DFT results

* MgV2O2(PO4)2 (C2/m): r2SCAN+U largest atomic moment 0.72 μB, magnetisation 0.00 T, lead of parallel spins over the best other order -1 meV per magnetic atom
* InPa(BO3)2 (R-3): DFT (r2SCAN) formation energy -2.7 eV per atom
* Y2Mn2NiSi3 (P4/nmm): DFT (PBEsol) formation energy -0.7 eV per atom
* YNiZn4 (P-6m2): DFT (r2SCAN) volume 16 Å³ per atom
* Y2Ni2Sn (Immm): DFT (r2SCAN) magnetic moment 0.0 μB per atom
* barite-type SrSO4: DFT (r2SCAN) density 3.96 g/cm³, energy above competing phases -324 meV/atom, cohesive energy 5.11 eV/atom; vs observed: density 4 g/cm³ (celestite, specific gravity)
* ThTe (Fm-3m): r2SCAN+rVV10 magnetic moment 0.0 μB per atom
* Mg2IrH5 (P4/nmm): DFT (r2SCAN) magnetic moment 0.0 μB per atom
* ordered Hf0.5Zr0.5Br2 (P-6m2), gap: HSE06, wavelength: 589, thickness: 500: r2SCAN+rVV10 with independent particles and HSE06's gap, where absorption reaches 1 per μm (remark: by direct transitions alone, 0.81 eV above the indirect gap) photon energy at which absorption reaches 1 per μm 1.73 eV
* Cr2F5 (C2/c): DFT (r2SCAN) density 3.71 g/cm³, energy above competing phases 27 meV/atom, cohesive energy 4.55 eV/atom
* Y2Mg4Ga2Si (Pmc21): DFT (r2SCAN) volume 21 Å³ per atom
* GeH3Br (Cmc21), scheme: MBD-FI, parts: molecules: PBE+MBD-FI volume in PBE+MBD-FI 17.55 Å³ per atom, lattice energy in PBE+MBD-FI 42.5 kJ/mol
* Cs4BiSbCl12 (R-3m): DFT (r2SCAN) electronic permittivity by r2SCAN 4.34
* Na2SnP4O12 (P4/n): DD-r2SCANH with spin-orbit coupling computed band gap 7.2 eV
* Ba5Ti3O11 (Amm2): the RPA on formation and cohesion (on PBEsol's orbitals) cohesive energy by the RPA 5.79 eV per atom
* Cs3TeBr (Cmcm): r2SCAN+rVV10 density 3.78 g/cm³, energy above competing phases 68 meV/atom, cohesive energy 2.77 eV/atom
* BI3 (P63/m): hybrid DFT (HSE06) computed least direct gap 3.98 eV
* Y2Fe15Al2 (R-3m): DFT (r2SCAN) volume 14 Å³ per atom
* BeCrF5 (C2): r2SCAN+U largest atomic moment 2.40 μB, magnetisation 0.00 T, lead of parallel spins over the best other order -3 meV per magnetic atom
* RbPt2Se3 (R-3m): HSEsol computed band gap 1.8 eV
* Cs6Tl2Pb3Sn4 (P1): DFT (r2SCAN) magnetic moment 0.0 μB per atom
* Th2N2Te (P-3m1): DFT (PBE) formation energy -1.7 eV per atom
* Sr3Sm2Si3O12 (Ia-3d): DFT (r2SCAN) (remark: 4f levels left out) computed least direct gap 3.68 eV
* Au3IBr (Cmcm): r2SCAN+D4 formation energy 0.0 eV per atom
* Ba2ReO4 (I4/mmm): DFT (r2SCAN) magnetic moment 0.0 μB per atom
* TiAuGa (P63/mmc): DFT (r2SCAN) magnetic moment 0.0 μB per atom
* Hf(TeO3)2 (P21/c): DFT (PBE) computed band gap 3.7 eV
* Mn3F8 (C2/m): r2SCAN+U+rVV10 largest atomic moment 4.13 μB, magnetisation 0.00 T, lead of parallel spins over the best other order -8 meV per magnetic atom
* GaAlO3 (R32): AFQMC on the volume (with the RPA's size correction and r2SCAN's curve) volume by AFQMC 9.12 Å³ per atom, bulk modulus by AFQMC 246 GPa
* Ba3Zn2Ga3Si (P-6m2): DFT (r2SCAN) magnetic moment 0.0 μB per atom
* post-perovskite Fe2O3 (Cmcm): DFT (HSE06) band gap of the HSE06 run from which G0W0 starts 2.30 eV
* Cs2Li2SnO4 (P-1): DFT (r2SCAN) computed least direct gap 3.40 eV